According to DFT-PBEsol, ordered Zr0.75Ti0.25PtPd2 in I4/mmm has a formation energy of -0.9 eV/atom.
According to AM05, Cs2K2OsO4 in C2/m (remark: doubtful: it includes the strain energy of another functional's geometry) has a formation energy of -1.3 eV/atom.
According to PET-OMAD-S (machine-learned potential), LiSrBi in P4/nmm has a formation energy of -0.9 eV/atom.
According to MACE-MPA-0 (machine-learned potential), Ba6AlIn3O12 in Amm2 has a formation energy of -2.4 eV/atom.
According to DFT (LDA), ScInSi2O7 in C2 (remark: doubtful: it includes the strain energy of another functional's geometry) has a formation energy of -3.1 eV/atom.
At the DFT (LDA) level, MgVO3 in Cmcm (remark: doubtful: it includes the strain energy of another functional's geometry) shows a formation energy of -2.7 eV/atom.
According to DFT-HSE06, K2TeBr4 in I4/mmm has a formation energy of -1.3 eV/atom.
According to DFT-HSE06, Sr2AlGeAs in P2_1/m has a formation energy of -0.8 eV/atom.
At the r²SCAN-L level, Y2GeAs in Cmcm (remark: doubtful: it includes the strain energy of another functional's geometry) shows a formation energy of -1.3 eV/atom.
According to DFT-r2SCAN, Hf8Ru2CoRh in I4/mmm has a formation energy of -0.5 eV/atom.
According to PBEsol+D3(BJ), Sr3NBi in P6_3/mmc (remark: doubtful: it includes the strain energy of another functional's geometry) has a formation energy of -1.2 eV/atom.
According to r²SCAN+rVV10, MgTeMoO6 in P2_12_12 has a formation energy of -2.1 eV/atom.
According to PET-OMat-S (machine-learned potential), ordered CoIn0.2Al0.8 in P4/mmm has a formation energy of -0.4 eV/atom.
At the rev-vdW-DF2 level, HfZrTiTe6 in Cm shows a formation energy of -0.8 eV/atom.
According to DFT-PBEsol, NbMn4P2 in P4_2/mnm has a formation energy of -0.7 eV/atom.
According to optPBE-vdW, YbPd2Si in Pnma (remark: doubtful: it includes the strain energy of another functional's geometry) has a formation energy of -0.9 eV/atom.